Formula  System  Functional  Remark  Result
sapphire (Al2O3)  Ge_Al, total magnetic moment 0 μB for q = -1 and 1 μB for q = -2  DFT-r2SCAN  one charge is never the lowest (negative U); such values missed their lab check  relaxation energy in charge state -1, from the equilibrium geometry of charge state -2 1.78 eV; Huang–Rhys factor on the q = -1 potential energy surface, starting from the q = -2 structure 54; ħω_eff, charge state q = -1, along the -1/-2 configuration coordinate 28 meV; ħω_eff, charge state q = -2, along the -1/-2 configuration coordinate 25 meV; emission linewidth at 0 K for hole capture by the -2 charge state 0.61 eV
hexagonal La2O3  Cu_La, total magnetic moment 1 μB for q = -1 and 0 μB for q = -2  DD-r2SCAN  it has rearranged away from the named sites; such values missed their lab check  relaxation energy in charge state -1, from the equilibrium geometry of charge state -2 1.73 eV; relaxation energy in charge state -2, from the equilibrium geometry of charge state -1 2.13 eV
c-Si  Te_Si-Sn_Si, total magnetic moment 1 μB for q = +1 and 0 μB for q = 0  DD-r2SCAN  depends on the cell's size; such values missed their lab check  relaxation energy in charge state +1, from the equilibrium geometry of charge state 0 0.01 eV; Huang–Rhys factor on the q = +1 potential energy surface, starting from the q = 0 structure 0.45; ħω_eff, charge state q = +1, along the +1/0 configuration coordinate 32 meV; relaxation energy in charge state 0, from the equilibrium geometry of charge state +1 0.01 eV; Huang–Rhys factor on the q = 0 potential energy surface, starting from the q = +1 structure 0.44; ħω_eff, charge state q = 0, along the +1/0 configuration coordinate 31 meV
m-HfO2  H_i-Ba_Hf, total magnetic moment 1 μB for q = -2 and 0 μB for q = -3  DFT-r2SCAN  one charge is never the lowest (negative U); such values missed their lab check  relaxation energy in charge state -2, from the equilibrium geometry of charge state -3 1.18 eV; Huang–Rhys factor on the q = -2 potential energy surface, starting from the q = -3 structure 40; ħω_eff, charge state q = -2, along the -2/-3 configuration coordinate 25 meV; relaxation energy in charge state -3, from the equilibrium geometry of charge state -2 1.80 eV; Huang–Rhys factor on the q = -3 potential energy surface, starting from the q = -2 structure 55; ħω_eff, charge state q = -3, along the -2/-3 configuration coordinate 29 meV